When ThFeCo3Sn3Sb9 (space group R3, No. 146) is calculated with r2SCAN+rVV10, the volumetric mass density is 8.54 g cm⁻³, the E_hull (compound itself excluded from the hull) is 71 meV per atom and the cohesive energy is 3.83 eV atom⁻¹.
When AlTiN2 (space group P4/nmm, No. 129) is calculated with r2SCAN+rVV10, the volumetric mass density is 4.81 g cm⁻³, the E_hull (compound itself excluded from the hull) is 138 meV per atom, the cohesive energy is 6.28 eV atom⁻¹ and the D(EF) is 0.17 per eV per atom.
We ran r2SCAN on Si2ON2 (disilicon dinitride oxide) (space group Imm2, No. 44) and found that its volumetric mass density is 2.78 g cm⁻³, its E_hull (compound itself excluded from the hull) is 35 meV per atom and its cohesive energy is 6.15 eV atom⁻¹. In experiments on Si2ON2 (orthorhombic, Cmc21), the density is 2.81 g/cm³ (theoretical (full) density).
When ZnAl3ZrN5 (space group P21) is calculated with r2SCAN, the volumetric mass density is 4.41 g cm⁻³, the E_hull (compound itself excluded from the hull) is 62 meV per atom and the cohesive energy is 5.55 eV atom⁻¹.
We ran r2SCAN+D4 on HfNbBi2 (space group P4mm, No. 99) and found that its volumetric mass density is 10.94 g cm⁻³, its E_hull (compound itself excluded from the hull) is -12 meV per atom and its D(EF) is 0.32 per eV per atom.
When Na2LiMgB6C6 (space group P312, No. 149) is calculated with r2SCAN, the volumetric mass density is 2.32 g cm⁻³, the E_hull (compound itself excluded from the hull) is 54 meV per atom, the cohesive energy is 5.70 eV atom⁻¹ and the D(EF) is 0.18 per eV per atom.
When In2O2F (space group Ibca, No. 73) is calculated with r2SCAN+rVV10, the volumetric mass density is 6.49 g cm⁻³, the E_hull (compound itself excluded from the hull) is 207 meV per atom, the cohesive energy is 4.22 eV atom⁻¹ and the D(EF) is 0.13 per eV per atom.
When In7Se2S7 (space group P3m1, No. 156) is calculated with r2SCAN+rVV10, the volumetric mass density is 5.02 g cm⁻³, the E_hull (compound itself excluded from the hull) is 36 meV per atom, the cohesive energy is 3.54 eV atom⁻¹ and the D(EF) is 0.06 per eV per atom.
When GaN (gallium nitride) (space group I432, No. 211) is calculated with r2SCAN, the volumetric mass density is 4.01 g cm⁻³, the E_hull (compound itself excluded from the hull) is 375 meV per atom and the cohesive energy is 4.09 eV atom⁻¹. In the lab, GaN (P63mc) shows a cohesive energy of 203 kcal/mol (heat of atomisation at 298 K). In the lab, GaN (wurtzite, P63mc) shows a density of 6.15 g/cm³.
When LiPdH3 (space group Pm-3m, No. 221) is calculated with r2SCAN, the volumetric mass density is 4.58 g cm⁻³, the E_hull (compound itself excluded from the hull) is 11 meV per atom, the cohesive energy is 2.84 eV atom⁻¹ and the D(EF) is 0.11 per eV per atom.
When Cs2In2O3 (space group P2_1/c, No. 14) is calculated with r2SCAN, the volumetric mass density is 5.83 g cm⁻³, the E_hull (compound itself excluded from the hull) is 79 meV per atom and the cohesive energy is 3.52 eV atom⁻¹.
When KMg3GeAs (space group P4/nmm, No. 129) is calculated with r2SCAN, the volumetric mass density is 2.99 g cm⁻³, the E_hull (compound itself excluded from the hull) is 0 meV per atom and the cohesive energy is 2.73 eV atom⁻¹.